Calculated properties

[scalar-relativistic r²SCAN] isolated neutral Ru–Sb diatomic system, lowest state found, φ defined by V(r) = (Z_1Z_2e²/4πε_0r)φ(r) (remark: not checked against measurements): Coulomb screening function at an internuclear distance of 1.4 Å = 0.00195, Coulomb screening function at an internuclear distance of 1.5 Å = 0.00131, Coulomb screening function at an internuclear distance of 1.6 Å = 0.000855, Coulomb screening function at an internuclear distance of 1.8 Å = 0.000278, Coulomb screening function at an internuclear distance of 2 Å = -6.3e-06, Coulomb screening function at an internuclear distance of 2.2 Å = -0.000125
[scalar-relativistic r²SCAN] isolated neutral Ti–Hf diatomic system, lowest state found, φ defined by V(r) = (Z_1Z_2e²/4πε_0r)φ(r) (remark: not checked against measurements): Coulomb screening function at an internuclear distance of 0.3 Å = 0.117, Coulomb screening function at an internuclear distance of 0.35 Å = 0.0909, Coulomb screening function at an internuclear distance of 0.4 Å = 0.0709, Coulomb screening function at an internuclear distance of 0.45 Å = 0.0554, Coulomb screening function at an internuclear distance of 0.5 Å = 0.0438, Coulomb screening function at an internuclear distance of 0.6 Å = 0.0286
[scalar-relativistic r²SCAN] isolated neutral Mn–Cd diatomic system, lowest state found, φ defined by V(r) = (Z_1Z_2e²/4πε_0r)φ(r) (remark: not checked against measurements): Coulomb screening function at an internuclear distance of 0.7 Å = 0.0236, Coulomb screening function at an internuclear distance of 0.8 Å = 0.0160, Coulomb screening function at an internuclear distance of 0.9 Å = 0.0113, Coulomb screening function at an internuclear distance of 1 Å = 0.00818, Coulomb screening function at an internuclear distance of 1.1 Å = 0.00601, Coulomb screening function at an internuclear distance of 1.2 Å = 0.00441
[scalar-relativistic r²SCAN] isolated neutral N–S diatomic system, lowest state found, φ defined by V(r) = (Z_1Z_2e²/4πε_0r)φ(r) (remark: not checked against measurements): Coulomb screening function at an internuclear distance of 0.8 Å = 0.0333, Coulomb screening function at an internuclear distance of 0.9 Å = 0.0195, Coulomb screening function at an internuclear distance of 1 Å = 0.00998, Coulomb screening function at an internuclear distance of 1.1 Å = 0.00366, Coulomb screening function at an internuclear distance of 1.2 Å = -0.000352, Coulomb screening function at an internuclear distance of 1.3 Å = -0.00275
[scalar-relativistic r²SCAN] isolated neutral Cu–Br diatomic system, lowest state found, φ defined by V(r) = (Z_1Z_2e²/4πε_0r)φ(r) (remark: not checked against measurements): Coulomb screening function at an internuclear distance of 0.6 Å = 0.0369, Coulomb screening function at an internuclear distance of 0.7 Å = 0.0251, Coulomb screening function at an internuclear distance of 0.8 Å = 0.0161, Coulomb screening function at an internuclear distance of 0.9 Å = 0.0104, Coulomb screening function at an internuclear distance of 1 Å = 0.00683, Coulomb screening function at an internuclear distance of 1.1 Å = 0.00454
[scalar-relativistic r²SCAN] an isolated pair of neutral I and W atoms, lowest electronic state found, the interaction energy over the bare nuclei's repulsion (remark: not checked against measurements): Coulomb screening function at an internuclear distance of 0.9 Å = 0.00771, Coulomb screening function at an internuclear distance of 1 Å = 0.00550, Coulomb screening function at an internuclear distance of 1.1 Å = 0.00395
[scalar-relativistic r²SCAN] isolated neutral Se–Mo diatomic system, lowest state found, φ defined by V(r) = (Z_1Z_2e²/4πε_0r)φ(r) (remark: not checked against measurements): Coulomb screening function at an internuclear distance of 0.7 Å = 0.0228, Coulomb screening function at an internuclear distance of 0.8 Å = 0.0161, Coulomb screening function at an internuclear distance of 0.9 Å = 0.0116, Coulomb screening function at an internuclear distance of 1 Å = 0.00830, Coulomb screening function at an internuclear distance of 1.1 Å = 0.00591, Coulomb screening function at an internuclear distance of 1.2 Å = 0.00418
[scalar-relativistic r²SCAN] an isolated pair of neutral Ti and Mn atoms, lowest electronic state found, the interaction energy over the bare nuclei's repulsion (remark: not checked against measurements): Coulomb screening function at an internuclear distance of 0.2 Å = 0.260, Coulomb screening function at an internuclear distance of 0.25 Å = 0.201, Coulomb screening function at an internuclear distance of 0.3 Å = 0.154, Coulomb screening function at an internuclear distance of 0.35 Å = 0.120, Coulomb screening function at an internuclear distance of 0.4 Å = 0.0962, Coulomb screening function at an internuclear distance of 0.45 Å = 0.0787
[scalar-relativistic r²SCAN] isolated neutral Li–Ir diatomic system, lowest state found, φ defined by V(r) = (Z_1Z_2e²/4πε_0r)φ(r) (remark: not checked against measurements): Coulomb screening function at an internuclear distance of 0.125 Å = 0.359, Coulomb screening function at an internuclear distance of 0.15 Å = 0.306, Coulomb screening function at an internuclear distance of 0.2 Å = 0.225, Coulomb screening function at an internuclear distance of 0.25 Å = 0.172, Coulomb screening function at an internuclear distance of 0.3 Å = 0.135, Coulomb screening function at an internuclear distance of 0.35 Å = 0.108
[scalar-relativistic r²SCAN] isolated neutral Be–Cu diatomic system, lowest state found, φ defined by V(r) = (Z_1Z_2e²/4πε_0r)φ(r) (remark: not checked against measurements): Coulomb screening function at an internuclear distance of 0.1 Å = 0.495, Coulomb screening function at an internuclear distance of 0.125 Å = 0.431, Coulomb screening function at an internuclear distance of 0.15 Å = 0.377, Coulomb screening function at an internuclear distance of 0.2 Å = 0.288, Coulomb screening function at an internuclear distance of 0.25 Å = 0.220, Coulomb screening function at an internuclear distance of 0.3 Å = 0.172
[scalar-relativistic r²SCAN] isolated neutral La–Pt diatomic system, lowest state found, φ defined by V(r) = (Z_1Z_2e²/4πε_0r)φ(r) (remark: not checked against measurements; r2SCAN's free La atom has a configuration that isn't the lowest in ωB97M-V; lacks spin-orbit coupling, which matters here): Coulomb screening function at an internuclear distance of 2 Å = -0.000143, Coulomb screening function at an internuclear distance of 2.2 Å = -0.000211
[scalar-relativistic r²SCAN] isolated neutral Mn–Cu diatomic system, lowest state found, φ defined by V(r) = (Z_1Z_2e²/4πε_0r)φ(r) (remark: not checked against measurements): Coulomb screening function at an internuclear distance of 0.6 Å = 0.0349, Coulomb screening function at an internuclear distance of 0.7 Å = 0.0228, Coulomb screening function at an internuclear distance of 0.8 Å = 0.0154, Coulomb screening function at an internuclear distance of 0.9 Å = 0.0106, Coulomb screening function at an internuclear distance of 1 Å = 0.00723, Coulomb screening function at an internuclear distance of 1.1 Å = 0.00496
[scalar-relativistic r²SCAN] isolated neutral Nb–Hf diatomic system, lowest state found, φ defined by V(r) = (Z_1Z_2e²/4πε_0r)φ(r) (remark: not checked against measurements): Coulomb screening function at an internuclear distance of 0.35 Å = 0.0816, Coulomb screening function at an internuclear distance of 0.4 Å = 0.0639, Coulomb screening function at an internuclear distance of 0.45 Å = 0.0505, Coulomb screening function at an internuclear distance of 0.5 Å = 0.0396, Coulomb screening function at an internuclear distance of 0.6 Å = 0.0248, Coulomb screening function at an internuclear distance of 0.7 Å = 0.0164
[scalar-relativistic r²SCAN] an isolated pair of neutral Nb and I atoms, lowest electronic state found, the interaction energy over the bare nuclei's repulsion (remark: not checked against measurements): Coulomb screening function at an internuclear distance of 0.35 Å = 0.0944, Coulomb screening function at an internuclear distance of 0.4 Å = 0.0741, Coulomb screening function at an internuclear distance of 0.45 Å = 0.0599, Coulomb screening function at an internuclear distance of 0.5 Å = 0.0495, Coulomb screening function at an internuclear distance of 0.6 Å = 0.0343, Coulomb screening function at an internuclear distance of 0.7 Å = 0.0233
[scalar-relativistic r²SCAN] isolated neutral Ne–Br diatomic system, lowest state found, φ defined by V(r) = (Z_1Z_2e²/4πε_0r)φ(r) (remark: not checked against measurements): Coulomb screening function at an internuclear distance of 2.8 Å = 9.92e-06
[scalar-relativistic r²SCAN] isolated neutral Be–Kr diatomic system, lowest state found, φ defined by V(r) = (Z_1Z_2e²/4πε_0r)φ(r) (remark: not checked against measurements): Coulomb screening function at an internuclear distance of 2.4 Å = 0.000781, Coulomb screening function at an internuclear distance of 2.6 Å = 0.000537, Coulomb screening function at an internuclear distance of 2.8 Å = 0.000357, Coulomb screening function at an internuclear distance of 3 Å = 0.000228, Coulomb screening function at an internuclear distance of 3.25 Å = 0.000119, Coulomb screening function at an internuclear distance of 3.5 Å = 5.52e-05
[scalar-relativistic r²SCAN] isolated neutral Hf–Re diatomic system, lowest state found, φ defined by V(r) = (Z_1Z_2e²/4πε_0r)φ(r) (remark: not checked against measurements; lacks spin-orbit coupling, which matters here): Coulomb screening function at an internuclear distance of 1.1 Å = 0.00217, Coulomb screening function at an internuclear distance of 1.2 Å = 0.00140, Coulomb screening function at an internuclear distance of 1.3 Å = 0.000887, Coulomb screening function at an internuclear distance of 1.4 Å = 0.000537, Coulomb screening function at an internuclear distance of 1.5 Å = 0.000303, Coulomb screening function at an internuclear distance of 1.6 Å = 0.000150
[scalar-relativistic r²SCAN] isolated neutral Rh–W diatomic system, lowest state found, φ defined by V(r) = (Z_1Z_2e²/4πε_0r)φ(r) (remark: not checked against measurements): Coulomb screening function at an internuclear distance of 0.4 Å = 0.0628, Coulomb screening function at an internuclear distance of 0.45 Å = 0.0490, Coulomb screening function at an internuclear distance of 0.5 Å = 0.0383, Coulomb screening function at an internuclear distance of 0.6 Å = 0.0246, Coulomb screening function at an internuclear distance of 0.7 Å = 0.0164, Coulomb screening function at an internuclear distance of 0.8 Å = 0.0108
[scalar-relativistic r²SCAN] isolated neutral Cl–I diatomic system, lowest state found, φ defined by V(r) = (Z_1Z_2e²/4πε_0r)φ(r) (remark: not checked against measurements): Coulomb screening function at an internuclear distance of 0.25 Å = 0.181, Coulomb screening function at an internuclear distance of 0.3 Å = 0.144, Coulomb screening function at an internuclear distance of 0.35 Å = 0.114, Coulomb screening function at an internuclear distance of 0.4 Å = 0.0912, Coulomb screening function at an internuclear distance of 0.45 Å = 0.0747, Coulomb screening function at an internuclear distance of 0.5 Å = 0.0623
[scalar-relativistic r²SCAN] isolated neutral Li–Tl diatomic system, lowest state found, φ defined by V(r) = (Z_1Z_2e²/4πε_0r)φ(r) (remark: not checked against measurements; lacks spin-orbit coupling, which matters here): Coulomb screening function at an internuclear distance of 0.7 Å = 0.0301, Coulomb screening function at an internuclear distance of 0.8 Å = 0.0219, Coulomb screening function at an internuclear distance of 0.9 Å = 0.0159, Coulomb screening function at an internuclear distance of 1 Å = 0.0115, Coulomb screening function at an internuclear distance of 1.1 Å = 0.00843, Coulomb screening function at an internuclear distance of 1.2 Å = 0.00621
[scalar-relativistic r²SCAN] isolated neutral N–O diatomic system, lowest state found, φ defined by V(r) = (Z_1Z_2e²/4πε_0r)φ(r) (remark: not checked against measurements): Coulomb screening function at an internuclear distance of 0.05 Å = 0.718, Coulomb screening function at an internuclear distance of 0.07 Å = 0.643, Coulomb screening function at an internuclear distance of 0.1 Å = 0.550, Coulomb screening function at an internuclear distance of 0.125 Å = 0.484, Coulomb screening function at an internuclear distance of 0.15 Å = 0.426, Coulomb screening function at an internuclear distance of 0.2 Å = 0.333
[scalar-relativistic r²SCAN] isolated neutral C–Ge diatomic system, lowest state found, φ defined by V(r) = (Z_1Z_2e²/4πε_0r)φ(r) (remark: not checked against measurements): Coulomb screening function at an internuclear distance of 1.5 Å = -0.00118
[scalar-relativistic r²SCAN] isolated neutral Se–Sb diatomic system, lowest state found, φ defined by V(r) = (Z_1Z_2e²/4πε_0r)φ(r) (remark: not checked against measurements): Coulomb screening function at an internuclear distance of 0.7 Å = 0.0240, Coulomb screening function at an internuclear distance of 0.8 Å = 0.0167, Coulomb screening function at an internuclear distance of 0.9 Å = 0.0115, Coulomb screening function at an internuclear distance of 1 Å = 0.00800, Coulomb screening function at an internuclear distance of 1.1 Å = 0.00566, Coulomb screening function at an internuclear distance of 1.2 Å = 0.00405
[scalar-relativistic r²SCAN] isolated neutral Br–W diatomic system, lowest state found, φ defined by V(r) = (Z_1Z_2e²/4πε_0r)φ(r) (remark: not checked against measurements; lacks spin-orbit coupling, which matters here): Coulomb screening function at an internuclear distance of 1.1 Å = 0.00391, Coulomb screening function at an internuclear distance of 1.2 Å = 0.00277, Coulomb screening function at an internuclear distance of 1.3 Å = 0.00192, Coulomb screening function at an internuclear distance of 1.4 Å = 0.00131, Coulomb screening function at an internuclear distance of 1.5 Å = 0.000877, Coulomb screening function at an internuclear distance of 1.6 Å = 0.000551